| Formula | Space group | System | Method | Remark | Result |
|---|---|---|---|---|---|
| a-MgSiO₃ | - | reaction Mg-O + H2O → Mg-OH + H-O of one molecule with one Mg-O bond, at one 1.97 Å bond picked for a low transition state and for a low product, with the attacked Mg bonded to 4 O, and the leaving O to 1 Si and 2 Mg at angles of 91° and 141° to the bond | transition-state theory on r²SCAN+rVV10 | not checked against measurements; a learned potential made the glass; other bonds change too; the search is unsure in glasses with a metal; rough, as the saddle's unstable mode wasn't resolved; the attacked bond doesn't fully break; a higher saddle may lie on the way; no tunnelling or back reaction | intrinsic rate constant at 400 °C with the molecule in place at the bond (log10 of the value in s⁻¹) 6.6; log10 of the rate in s⁻¹, normalized per bond, at the equilibrium gas loading for 1 bar and 400 °C 6.6; intrinsic rate constant at 900 °C with the molecule in place at the bond (log10 of the value in s⁻¹) 9.3; log10 of the rate in s⁻¹, normalized per bond, at the equilibrium gas loading for 1 bar and 900 °C 7.4 |
| Au | Fm3̄m | interstitial hydrogen (Hᵢ) diffusion, H in 4-fold Au coordination at the rate-determining saddle point for three-dimensional diffusion | r2SCAN | - | shortest hydrogen-gold distance 1.83 Å; separation of the hydrogen atom from the closest ideal H-neighboring gold lattice site 1.74 Å; jump length λ of the hydrogen atom 0.93 Å |
| TaN | P6̄m2 | substitutional copper on the nitrogen site, chemical potentials bounded by the elemental phases or spontaneous vacancy formation, competing compounds not considered | optB86b-vdW on r²SCAN geometries | not checked against measurements; may not be converged with the cell's size | defect formation energy of dissolved Cu, Ta-rich chemical potentials, bulk Cu reference 6.07 eV; defect formation energy of dissolved Cu, N-rich chemical potentials, bulk Cu reference 8.74 eV |
| bimolecular gas-phase addition step H₂O + MoOCl₄ → Mo(OH)₂Cl₄ | - | - | ωB97X-D3(BJ) | - | ΔS of reaction at 1 bar and 298 K -148.1 J/(mol K); zero-point energy correction to the reaction enthalpy 7.9 kJ/mol |
| CoSi2 | Fm-3m | free-standing 4.91 nm thick (111) film, 48 atomic layers, both faces Si-terminated and cut 0.77 Å above the next Co layer, 300 K, current along [10-1], by projection on atomic spheres | r2SCAN | - | fraction of the ballistic conductance carried by layer 1 from the top (Si) 1.2 %; fraction of the ballistic conductance carried by layer 2 from the top (Co) 6.2 %; fraction of the ballistic conductance carried by layer 3 from the top (Si) 0.8 %; fraction of the ballistic conductance carried by layer 4 from the top (Si) 0.7 %; fraction of the ballistic conductance carried by layer 5 from the top (Co) 4.9 %; fraction of the ballistic conductance carried by layer 6 from the top (Si) 0.7 % |
| Ge(001)-(2×1), bare except at the reaction site | - | reaction PH2* → PH* + H* (decomposition of an adsorbed fragment; the group's H moves to a surface Ge atom that is three or more bonds from its site, and its P atom bonds to a surface Sn atom that is bonded to its site) at the two atoms of one dimer (Ge-PH2 and Sn-H), 2.56 nm² simulation cell | r²SCAN+rVV10 | not checked against measurements | energy of the products relative to the reactants 0.05 eV |
| (Al2Ga)≡N• dangling bond near the Si₃N₄/polar Al₀.₂₅Ga₀.₇₅N interfaces | - | at a depth of 1.0 Å in Al₀.₂₅Ga₀.₇₅N, measured from interface 2 between its N face (0001̄) and Si₃N₄ | r2SCAN | one site in one model; the same calculation in HSE06 failed its lab check on Si and SiC | 0/-1 CTL relative to the Al₀.₂₅Ga₀.₇₅N VBM 0.96 eV |
| clean C54-TiSi₂(001) relative to a-SiO₂ with a surface coverage of 4.1 OH nm⁻² | - | initial uptake of tricarbonyl(trimethylenemethane)ruthenium after the inhibitor butanal (100 Pa; a full layer wherever it stays), precursor pressure at the surface 10 Pa | transition-state theory on rev-vdW-DF2//r²SCAN+rVV10 (no better than guessing on published processes) | this method missed its lab check on sticking probabilities; first steps on ideal surfaces, not a film's selectivity; one patch of a glass that a learned potential made; the reference surface relaxed to a lower form; the slab has a lower form; this approach missed its lab check on selectivity; uptake on TiSi2(001) is rough | decimal log of the ratio of uptake rates on TiSi₂(001) and on SiO₂ at 150 °C -20.4 |
| Ni2Al3 | P-3m1 | Si on Al's site, the 1a Al site | r2SCAN | - | relaxation volume in a 180-site supercell -3.1 Å3; nearest defect atom–Ni distance 2.35 Å; QTAIM charge of the Si defect atom 0.14 e |
| gas-phase reaction Rh(hfac)3 + H2 → RhH(hfac)2 + Hhfac | - | hfac: hexafluoroacetylacetonato | ωB97M(2)//PBE0-D3(BJ) | not checked against measurements | ΔrH(298 K) 80.1 kJ/mol |
| gaseous C5F10O | - | name: perfluoro(3-methyl-2-butanone) | PBE0-D3(BJ)//ωB97X-D3(BJ) | this method's mean absolute error is over its lab check's limit | electron affinity E(optimized neutral) − E(optimized anion) 1.60 eV |
| 15 atomic planes of Ta-terminated cubic (rock-salt) TaN(111) sandwiched between two fcc Ir(111) electrodes | - | layers given from bottom to top, coincidence supercell of 4:3:4 surface cells, strain ≤ 0.7%, close-packed directions rotated by 30° then 30° from one crystal to the next, both leads in the same orientation | r2SCAN | an idealized interface; a lower structure may exist | interlayer distance from the underlying Ir to the TaN 2.22 Å; smallest iridium-nitrogen distance between the lower Ir and the TaN 3.57 Å; smallest iridium-tantalum distance between the lower Ir and the TaN 2.47 Å |